First-principles data

When Ti6ZnTe2 (P-62m) is calculated with r2SCAN, the second-order elastic constant C11 is 205 GPa, the second-order elastic constant C12 is 104 GPa, the second-order elastic constant C13 is 72.6 GPa, the second-order elastic constant C33 is 178 GPa and the second-order elastic constant C44 is 56.1 GPa.